DFT results

Within HSE, a (110) slab of lanthanum tantalate (LaTaO4) [Cmc21] (3.8 Å thin film) is found to have an ionization potential (IP) of 6.9 eV. Within BEEF-vdW, Mg2Y2Rh4Sn3Si [Cm] (remark: doubtful: it includes the strain energy of another functional's geometry) is found to have an E_form of -0.7 eV/atom. Within GGA-PBEsol, MoScO4F [C2/m] is found to have a calculated band-gap energy of 3.7 eV. AgYMg4 [Pmma] was studied in HSE, where its calculated band-gap energy equals 0.0 eV. Within rev-vdW-DF2, Cd3PbS4 [Pm-3m] is found to have a calculated band-gap energy of 0.0 eV. The (10-11) surface of Zr10Ga6N [P-31m] (8.7 Å film) was studied in HSE, where its density of states N(E) averaged over approximately EF ± 0.2 eV equals 0.621 states/eV per atom. An atomically thin sheet of Pb8S4TeSe3 was studied in LDA (remark: doubtful), where its CBM depth below vacuum equals 3.4 eV. A Zn substitutional on Ga (site 1 of 2) in GaB2P3 [P3m1] (1 out of 8) was studied in r2SCAN+D3(BJ)+SOC, where its ΔE_sub equals 0.0 eV.